Computed values

| formula | symmetry | case | method | remark | isotropic ⁷³Ge hyperfine coupling a [MHz] | axial ⁷³Ge hyperfine coupling b (A∥ = a + 2b) [MHz] |
|---|---|---|---|---|---|---|
| diamond-cubic Ge | Fd-3m | Cr on Ge's site, at the measured lattice, charge 0, spin 1, about Td symmetry, nucleus: Ge with 3 Ge at 2.45 Å and 1 Cr at 2.48 Å, 2.48 Å from the atom with the most spin, mean of 4 alike | DFT-HSE06 | may be spin-contaminated; the isotropic part lacks core polarization | 40.6 | 5.15 |